Computed values

At the ωB97M-V/SMD//B3LYP-D4 level, the second transition state in the aqueous cleavage of the Si-N bond of Si(NH2)2(OH)-NHSiH3 (a cluster model of silicon nitride) by F⁻ (no further explicit waters, etchant at 1 mol/L, associative path; at this point: Si-N breaks and H transfer) shows a Si-N Wiberg bond order (bond to the leaving group) of 0.15, an intrinsic atomic orbital charge on the central Si of 1.86 e and an intrinsic atomic orbital charge on the leaving N of -1.24 e.
According to ωB97M-V/SMD//B3LYP-D4, the third intermediate in the aqueous cleavage of the Si-N bond of SiCl(OH)2-NHSiH3 (a cluster model of nitride with leftover Cl) by HO2⁻ (keeping its O-O bond) (3 further explicit waters, etchant at 1 mol/L, associative path; at this point: adduct) has a Si-N Wiberg bond order (bond to the leaving group) of 0.43, an intrinsic atomic orbital charge on the central Si of 1.72 e and an intrinsic atomic orbital charge on the leaving N of -0.93 e.
At the ωB97M-V/SMD//B3LYP-D4 level, the third intermediate in the aqueous cleavage of the Si-N bond of SiF3-NHSiH3 (a cluster model of silicon nitride) by F⁻ (2 further explicit waters, etchant at 1 mol/L, associative path; at this point: adduct) shows a Si-N Wiberg bond order (bond to the leaving group) of 0.39, an intrinsic atomic orbital charge on the central Si of 1.97 e, an intrinsic atomic orbital charge on the leaving N of -0.94 e and a Si-O Wiberg bond order (new bond) of 0.55.
At the ωB97M-V/SMD//B3LYP-D4 level, the second transition state in the aqueous cleavage of the Si-N bond of SiCl(OH)2-NHSiH3 (a cluster model of nitride with leftover Cl) by HF2⁻ (3 further explicit waters, etchant at 1 mol/L, associative path; at this point: Si-N breaks) shows a Si-N Wiberg bond order (bond to the leaving group) of 0.22, an intrinsic atomic orbital charge on the central Si of 1.79 e and an intrinsic atomic orbital charge on the leaving N of -0.97 e.